{"formula": "enargite-type Cu3PSe4", "case": "(100) biaxial strain, ε = -1%", "xc": "DFT (PBEsol)", "total energy per atom referenced to zero strain [meV atom⁻¹]": 1.678, "mean in-plane normal stress in the tension-positive convention [GPa]": -1.292}
{"formula": "NbTaSc2O8", "sg": "I-4", "case": "(001) biaxial strain, ε = -2%", "xc": "MACE-MPA-0+D3(BJ) (machine-learned potential)", "total energy per atom referenced to zero strain [meV atom⁻¹]": 12.92, "mean in-plane normal stress in the tension-positive convention [GPa]": -9.717}
{"formula": "NiPtCoFe3", "sg": "P4mm", "case": "(001) biaxial strain, ε = +1%", "xc": "SevenNet-l3i5 (machine-learned potential)", "total energy per atom referenced to zero strain [meV atom⁻¹]": 0.968, "mean in-plane normal stress in the tension-positive convention [GPa]": 1.224}
{"formula": "Mg3SeTe2", "sg": "Imm2", "case": "+1.5% biaxial strain in the (010) plane", "xc": "r2SCAN meta-GGA", "total energy per atom referenced to zero strain [meV atom⁻¹]": 3.003, "mean in-plane normal stress in the tension-positive convention [GPa]": 1.045}